## Ni3Pd in P63/mmc
SevenNet-l3i5 (machine-learned potential) results
average volume per atom: 12 Å^3/atom